Calculated properties

Calculations on ZnGaAlO₄ (Imma) with r2SCAN yield a bulk modulus of 204 GPa.

With r2SCAN, we obtain for CoRhAs (Pnma) a bulk modulus of 203 GPa.